* TiGeO4 (P2/c): HSE calculated lowest direct bandgap 4.258 eV
* C2 Mo3 N3 Ta2 (#156): r²SCAN density of states within about 0.2 eV of the Fermi energy 0.197 states/eV per atom
* Al1 Ta1 Zn2 (#123): PET-OMAD-S (machine-learned potential) single-crystal elastic constant C44 89.74 GPa, ν (Hill average) 0.271, v<sub>L</sub> (polycrystal) 4.991 km s⁻¹, S-wave velocity of the polycrystalline material 2.798 km s⁻¹, Θ<sub>D</sub> (elastic) 378.5 K
* MgZnCd2Te4 (Cm), +3% biaxial strain in the (010) plane, other dimensions held: r²SCAN (remark: doubtful) static dielectric constant κ 11
* LaYGaGe (C2): HSEsol+SOC average volume per atom 25 Å^3/atom
* O11 Sc2 Ti4 (#12): MACE-MPA-0 (machine-learned potential) E<sub>f</sub> -3.3 eV per atom
* In2 S2 Se2 Zn1 (#1): r²SCAN+SOC average volume per atom 26 Å^3/atom
* Al2 As2 In1 N1 (#156), +3% isotropic strain within the (0001) plane: PET-OMAD-S (machine-learned potential) average volume per atom 21 Å^3/atom
* Be2 S1 Se3 Te1 Zn3 (#8): HSE calculated energy gap 3.0 eV
* Bi1 Li2 O6 Ta1 (#146): r²SCAN lowest optical phonon frequency at Γ (imaginary shown as negative) 162.7 1/cm
* KBaV2O6 (Fm-3m): GGA-PBEsol ν (Hill average) 0.232, v<sub>L</sub> (polycrystal) 8.106 km s⁻¹, S-wave velocity of the polycrystalline material 4.790 km s⁻¹, Θ<sub>D</sub> (elastic) 704.0 K
* Ni1 P1 Rh1 (#216), using the CuNiP cell parameters: OFR2 magnetic moment 0.0 Bohr magnetons per atom
* Al2 Cu1 Li1 S4 (#82): PET-MAD-S 1.6 (machine-learned potential) lowest optical phonon frequency at Γ (imaginary shown as negative) 94.95 1/cm
* Ge5 Si1 Sn2 (#156), uniaxial strain ε = -1.5% along [0001]: GFN1-xTB (tight binding) (remark: without LO-TO splitting) highest-frequency Γ mode without LO–TO splitting 382 1/cm
* Ni2 Ta1 (#191), using the MoNi<sub>2</sub> cell parameters: DFT-LDA density of states within about 0.2 eV of the Fermi energy 1.092 states/eV per atom, ⟨v<sub>F</sub>⟩ 3.826 10⁵ m/s, largest local spin magnetic moment μ<sub>spin</sub> 0.000 μ_B
* Mo1 P1 (#187): TM density of states within about 0.4 eV of the Fermi energy 0.400 states/eV per atom
* Al2 In1 Li3 Y6 (#71): GGA-PBEsol (remark: without LO-TO splitting) highest-frequency Γ mode without LO–TO splitting 326 1/cm
* Ca1 Ge2 Ir2 (#139): r²SCAN (remark: without LO-TO splitting) highest-frequency Γ mode without LO–TO splitting 279 1/cm
* Pb2 Se1 Te1 (#25), uniaxial strain ε = +0.8% along [010]: HSE distance from Pb to its farthest first-shell neighbor 3.457 Å, mean transverse strain ε<sub>trans</sub> -0.076 %
* Al4 In2 P3 Sb3 (#156), -1% isotropic strain within the (11-20) plane: HSE average volume per atom 26 Å^3/atom
* Ni1 Y2 Zn1 (#38): WC density of states within about 0.2 eV of the Fermi energy 0.903 states/eV per atom, ⟨v<sub>F</sub>⟩ 2.689 10⁵ m/s
* As8 Cd3 Zn1 (#164): GGA-PBEsol bulk modulus B 56 GPa
* Al2 P1 Sb1 (#26), uniaxial strain ε = +1.2% along [001]: MACE-MPA-0 (machine-learned potential) average volume per atom 25 Å^3/atom
* Ga1 In1 N1 Sb1 (#6), using the InGaNAs cell parameters: HSE calculated energy gap 0.0 eV
* InGaP2 (P3m1), at 1 GPa: r²SCAN change in cell volume -1.278 %
* Be1 Li1 P1 (#187): PET-MAD-S 1.6 (machine-learned potential) Voigt–Reuss–Hill shear modulus 33.06 GPa, modulus of elasticity (Hill average) 83.99 GPa, single-crystal elastic constant C11 215.7 GPa, single-crystal elastic constant C12 58.52 GPa, single-crystal elastic constant C13 -2.71 GPa, single-crystal elastic constant C33 87.95 GPa
* Al1 Co1 Si1 (#11), under 6 GPa pressure: r²SCAN lowest optical phonon frequency at Γ (imaginary shown as negative) 195.7 1/cm
* SrCaPtCu (F-43m), on the lattice of SrCaPtAu: HSE calculated energy gap 0.0 eV
* delta′-NbN, uniaxial strain ε = -0.75% along [1-100]: HISS density of states within about 0.2 eV of the Fermi energy 0.111 states/eV per atom, E(ε) − E(0) 1.168 meV per atom, σ<sub>uniaxial</sub> (tensile > 0) -4.788 GPa
* In1 N4 Sc2 Y1 (#99), +1.5% isotropic strain within the (001) plane: PET-OMAD-S+D3(BJ) (machine-learned potential) average volume per atom 12 Å^3/atom
* Ag3Si2 (R-3m): AM05 E<sub>f</sub> 0.2 eV per atom
* Co1 Fe1 Ge2 Sc1 (#119), -1.5% isotropic strain within the (001) plane: rMS-RPBEl average volume per atom 15 Å^3/atom